Simulation summary

With HSE, we obtain for hexagonal SrAu$_5$ (P6/mmm) (remark: not checked against measurements) a specific Sharvin conductance, (0001) plane of 0.698 ×10¹⁵ S/m², a specific Sharvin conductance, (10-10) plane of 0.471 ×10¹⁵ S/m², a specific Sharvin conductance, (11-20) plane of 0.486 ×10¹⁵ S/m², a specific Sharvin conductance, (10-11) plane of 0.642 ×10¹⁵ S/m² and an average Sharvin conductance per unit area over all plane orientations of 0.573 ×10¹⁵ S/m².
Calculations on AuSn2 (Pbca) (r2SCAN structure, axes a < b < c) with GGA-PBEsol yield a specific Sharvin conductance, (111) plane of 0.330 ×10¹⁵ S/m².
Calculations on NiAs-type NiBi with TASK (remark: not checked against measurements) yield a specific Sharvin conductance, (0001) plane of 0.797 ×10¹⁵ S/m², a specific Sharvin conductance, (10-10) plane of 0.863 ×10¹⁵ S/m², a specific Sharvin conductance, (11-20) plane of 0.885 ×10¹⁵ S/m², a specific Sharvin conductance, (10-11) plane of 0.833 ×10¹⁵ S/m² and an average Sharvin conductance per unit area over all plane orientations of 0.833 ×10¹⁵ S/m².
Calculations on rhombohedral Pd$_3$Tl$_2$S$_2$ (R-3m) (cell and coordinates from the r²SCAN meta-GGA) with HSE yield a specific Sharvin conductance, (0001) plane of 0.265 ×10¹⁵ S/m², a specific Sharvin conductance, (10-10) plane of 0.307 ×10¹⁵ S/m², a specific Sharvin conductance, (11-20) plane of 0.304 ×10¹⁵ S/m² and a specific Sharvin conductance, (10-11) plane of 0.299 ×10¹⁵ S/m².
Calculations on orthorhombic Ba$_2$Bi$_3$ (Immm) (relaxed using the r2SCAN functional, a the shortest axis and c the longest) with r2SCAN + spin-orbit coupling (remark: without dispersion, so weakly bound layers or chains may lie too far apart) yield a specific Sharvin conductance, (001) plane of 0.0562 ×10¹⁵ S/m², a specific Sharvin conductance, (100) plane of 0.171 ×10¹⁵ S/m², a specific Sharvin conductance, (010) plane of 0.408 ×10¹⁵ S/m², a specific Sharvin conductance, (110) plane of 0.270 ×10¹⁵ S/m², a specific Sharvin conductance, (101) plane of 0.160 ×10¹⁵ S/m² and a specific Sharvin conductance, (011) plane of 0.328 ×10¹⁵ S/m².
Calculations on trigonal SrAl$_2$H$_2$ (P-3m1) (cell and coordinates from the r²SCAN meta-GGA) with LAK (remark: its Fermi surface is small, so slight doping could change this greatly) yield a specific Sharvin conductance, (0001) plane of 0.0354 ×10¹⁵ S/m², a specific Sharvin conductance, (10-10) plane of 0.0434 ×10¹⁵ S/m², a specific Sharvin conductance, (11-20) plane of 0.0433 ×10¹⁵ S/m² and a specific Sharvin conductance, (10-11) plane of 0.0407 ×10¹⁵ S/m².
Calculations on orthorhombic YPd (Cmcm) with r²SCAN (remark: not checked against measurements) yield a specific Sharvin conductance, (111) plane of 0.670 ×10¹⁵ S/m² and an average Sharvin conductance per unit area over all plane orientations of 0.602 ×10¹⁵ S/m².
Calculations on tetragonal LaIr$_2$B$_2$C (I4/mmm) (cell and coordinates from the r²SCAN meta-GGA) with HSE yield a specific Sharvin conductance, (001) plane of 0.500 ×10¹⁵ S/m², a specific Sharvin conductance, (100) plane of 0.609 ×10¹⁵ S/m², a specific Sharvin conductance, (110) plane of 0.604 ×10¹⁵ S/m², a specific Sharvin conductance, (101) plane of 0.593 ×10¹⁵ S/m² and a specific Sharvin conductance, (111) plane of 0.597 ×10¹⁵ S/m².
With TASK, we obtain for B19 WIr (Pmma) (remark: not checked against measurements) a specific Sharvin conductance, (111) plane of 1.04 ×10¹⁵ S/m² and an average Sharvin conductance per unit area over all plane orientations of 1.00 ×10¹⁵ S/m².
With LAK, we obtain for tetragonal ZrNiP$_2$ (P4/nmm) (cell and coordinates from the r²SCAN meta-GGA) a specific Sharvin conductance, (001) plane of 0.198 ×10¹⁵ S/m², a specific Sharvin conductance, (100) plane of 0.451 ×10¹⁵ S/m², a specific Sharvin conductance, (110) plane of 0.421 ×10¹⁵ S/m², a specific Sharvin conductance, (101) plane of 0.425 ×10¹⁵ S/m² and a specific Sharvin conductance, (111) plane of 0.410 ×10¹⁵ S/m².
Calculations on La2Rh3Si5 (Ibam) (r2SCAN structure, axes c < a < b) with GGA-PBEsol yield a specific Sharvin conductance, (111) plane of 0.335 ×10¹⁵ S/m².
Calculations on orthorhombic TiOsGe (Ima2) (r2SCAN-optimized geometry with lattice parameters c < a < b) with r2SCAN + spin-orbit coupling yield a specific Sharvin conductance, (001) plane of 0.119 ×10¹⁵ S/m², a specific Sharvin conductance, (100) plane of 0.195 ×10¹⁵ S/m², a specific Sharvin conductance, (010) plane of 0.107 ×10¹⁵ S/m², a specific Sharvin conductance, (110) plane of 0.185 ×10¹⁵ S/m², a specific Sharvin conductance, (101) plane of 0.165 ×10¹⁵ S/m² and a specific Sharvin conductance, (011) plane of 0.121 ×10¹⁵ S/m².
With r2SCAN + spin-orbit coupling, we obtain for tetragonal Zr$_3$Cu$_4$Si$_6$ (I4/mmm) (cell and coordinates from the r²SCAN meta-GGA) a specific Sharvin conductance, (001) plane of 0.169 ×10¹⁵ S/m², a specific Sharvin conductance, (100) plane of 0.364 ×10¹⁵ S/m², a specific Sharvin conductance, (110) plane of 0.338 ×10¹⁵ S/m², a specific Sharvin conductance, (101) plane of 0.363 ×10¹⁵ S/m² and a specific Sharvin conductance, (111) plane of 0.338 ×10¹⁵ S/m².
Calculations on cubic Pt$_3$O$_4$ (Pm-3n) (cell and coordinates from the r²SCAN meta-GGA) with r2SCAN + spin-orbit coupling yield a specific Sharvin conductance, (001) plane of 0.375 ×10¹⁵ S/m², a specific Sharvin conductance, (110) plane of 0.418 ×10¹⁵ S/m² and a specific Sharvin conductance, (111) plane of 0.443 ×10¹⁵ S/m².
Calculations on B2 ScAl with RPBE (remark: not checked against measurements) yield a specific Sharvin conductance, (001) plane of 0.378 ×10¹⁵ S/m², a specific Sharvin conductance, (110) plane of 0.387 ×10¹⁵ S/m², a specific Sharvin conductance, (111) plane of 0.380 ×10¹⁵ S/m² and an average Sharvin conductance per unit area over all plane orientations of 0.383 ×10¹⁵ S/m².
Calculations on orthorhombic CaAuCd (Pnma) (at the r2SCAN equilibrium geometry, lattice constants ordered b < a < c) with LAK yield a specific Sharvin conductance, (001) plane of 0.418 ×10¹⁵ S/m², a specific Sharvin conductance, (100) plane of 0.388 ×10¹⁵ S/m², a specific Sharvin conductance, (010) plane of 0.457 ×10¹⁵ S/m², a specific Sharvin conductance, (110) plane of 0.477 ×10¹⁵ S/m², a specific Sharvin conductance, (101) plane of 0.407 ×10¹⁵ S/m² and a specific Sharvin conductance, (011) plane of 0.476 ×10¹⁵ S/m².